Calculated properties

H-terminated Si(001)-(2×1) under −3.0% biaxial strain, neutral S atom on Si's site, periodic cell with a 2.22 nm² cross section by r2SCAN+rVV10 (remark: a carrier lies partly on the slab's underside; includes a rearrangement of the surface; its k-points omit Γ, so the gap may be too wide) -> highest occupied level of the slab (with S in the third atomic layer (under a dimer row), relative to vacuum) -4.68 eV, lowest unoccupied level of the slab (with S in the third atomic layer (under a dimer row), relative to vacuum) -3.95 eV, highest occupied level of the slab (with S in the ninth atomic layer, relative to vacuum) -4.02 eV, lowest unoccupied level of the slab (with S in the ninth atomic layer, relative to vacuum) -3.76 eV
orthorhombic PZO, Au_Pb center, 4h Wyckoff site, 8 O neighbours, mean distance 2.73 Å by r2SCAN with HSE06 band edges (remark: this method missed its lab check on levels) -> zero phonon line (hole capture at charge -3) 2.18 eV, relaxation energy (hole capture at charge -3) 0.92 eV, mean phonon energy (hole capture at charge -3) 40 meV, classical barrier to nonradiative capture (hole capture at charge -3) 0.43 eV, emission width at 300 K (hole capture at charge -3) 0.56 eV
amorphous HfO2 on monolayer WSe2, O vacancy with added F (charge +1; 0.5 Å into the amorphous HfO2 from the interface; nearest its centre are F at 0.0 Å, Hf at 1.9 Å and O at 2.6 Å) in a stack by PBEsol on HSE06+D3(BJ) geometries (remark: atoms' shifts narrowly missed their lab check; one small model of the interface; includes a wider rearrangement of the stack; atoms move off their sites) -> initial-state Hf 4f binding-energy shift caused by the defect (one atom 3.3 Å from the defect's centre) 0.03 eV, initial-state O 1s binding-energy shift caused by the defect (one atom 3.4 Å from the defect's centre) -0.68 eV, initial-state Hf 4f binding-energy shift caused by the defect (one atom 3.5 Å from the defect's centre) 0.19 eV, initial-state O 1s binding-energy shift caused by the defect (one atom 3.6 Å from the defect's centre) 0.13 eV, initial-state O 1s binding-energy shift caused by the defect (one atom 3.7 Å from the defect's centre) -0.27 eV, initial-state O 1s binding-energy shift caused by the defect (mean over 2 atoms 3.9 Å from the defect's centre) 0.45 eV
Mg on S's site in free-standing monolayer 2H-WS2 by dielectric-dependent range-separated hybrid r2SCAN -> most stable charge with Fermi level in mid gap 0.00 e, highest stable charge 1 e, lowest stable charge -1 e
MoO2Cl2/GaP(110), clean surface, adsorbed as the whole molecule, 0.80 per square nanometre by ωB97M-V//r2SCAN+rVV10 (remark: the same calculation in r2SCAN+rVV10 missed its lab check) -> adsorption energy (negative if bound) -1.51 eV
formation of HCO* and OH* from HCOOH* on ruthenium (0001) precovered with C2H5 at an areal density of 4.9 × 10¹⁴ cm⁻², simulation cell of 1.02 nm² in the surface plane by harmonic transition-state theory on RPBE//rev-vdW-DF2 (remark: the layer has a lower arrangement that the search missed; the search may have missed a lower arrangement of the layer) -> log10 of the backward rate constant in s⁻¹ (300 °C, per site at unit coverages) 6.0
O diffusion in fcc Ag (bulk) by DFT (r2SCAN) (remark: this method missed its lab check) -> energy of the substitutional O above the most stable state of O there 0.38 eV, energy of the interstitial O above the most stable state of O there 0.00 eV
HfO2 (amorphous), reaction Hf-O + H2S → Hf-SH + H-O of one molecule with one Hf-O bond, one representative bond, d(Hf–O) = 2.01 Å, forming ∠Hf–O–Hf = 104° and 137°, attacked Hf bound to 5 O, leaving O to 3 Hf by PBE0-D3(BJ) on r2SCAN+rVV10 geometries (remark: not checked against measurements; a learned potential made the glass; other bonds change too; the search is unsure in glasses with a metal) -> energy of the molecule beside the bond before it reacts (relative to the free gas and the empty glass) 4.41 eV